Computed values

| Compound | Symmetry | Method | Remark | Result |
|---|---|---|---|---|
| F12Li5Mn3 | P-1, #2 | r2SCAN+U | - | largest atomic moment 4.13 μB; magnetisation 0.00 T; lead of parallel spins over the best other order -6 meV per magnetic atom |
| CoO3Pt | R3c, #161 | r2SCAN+U | - | largest atomic moment 2.55 μB; magnetisation 0.00 T; lead of parallel spins over the best other order -23.5 meV per magnetic atom |
| AuS2V | R3m, #160 | r2SCAN meta-GGA | - | largest atomic moment 1.50 μB; magnetisation 0.00 T; size of the spin polarisation at Fermi level 0.0 %; lead of parallel spins over the best other order -144 meV per magnetic atom |
| KO2V | I-42d, #122 | r2SCAN meta-GGA | - | largest atomic moment 1.46 μB; magnetisation 0.38 T; size of the spin polarisation at Fermi level 100 %; lead of parallel spins over the best other order 16 meV per magnetic atom |
| CaOsRh2B2 | Cmmm | r2SCAN meta-GGA | the magnetic order is undecided | largest atomic moment 0.14 μB; magnetisation 0.00 T; size of the spin polarisation at Fermi level 0.0 %; lead of parallel spins over the best other order -1 meV per magnetic atom |
| CuF12Pb5 | Cmm2, #35 | r2SCAN meta-GGA | the magnetic order is undecided | largest atomic moment 0.74 μB; magnetisation 0.04 T; lead of parallel spins over the best other order 0.0 meV per magnetic atom |
| Fe4Co2SiAs | R-3m | r2SCAN meta-GGA | - | largest atomic moment 2.86 μB; magnetisation 1.51 T; size of the spin polarisation at Fermi level 26 %; lead of parallel spins over the best other order 50 meV per magnetic atom |
| Co3Ir2Mn3Zr2 | Imm2, #44 | r2SCAN meta-GGA | - | largest atomic moment 3.83 μB; magnetisation 1.16 T; size of the spin polarisation at Fermi level 31 %; lead of parallel spins over the best other order 27 meV per magnetic atom |
| AsFe2KS2 | Cmcm, #63 | r2SCAN meta-GGA | - | largest atomic moment 2.94 μB; magnetisation 0.00 T; lead of parallel spins over the best other order -472 meV per magnetic atom |
| γ-TiAl | P4/mmm | r2SCAN meta-GGA | the magnetic order is undecided | largest atomic moment 0.36 μB; magnetisation 0.00 T; size of the spin polarisation at Fermi level 0.0 %; lead of parallel spins over the best other order -1 meV per magnetic atom |
| Cl4CoCs5F4 | P4/mmm, #123 | r2SCAN meta-GGA | - | largest atomic moment 2.98 μB; magnetisation 0.00 T; lead of parallel spins over the best other order -142 meV per magnetic atom |
| Cs4FeNi3O8 | Cm, #8 | r2SCAN+U | the magnetic order is undecided | largest atomic moment 3.60 μB; magnetisation 0.08 T; lead of parallel spins over the best other order -184 meV per magnetic atom |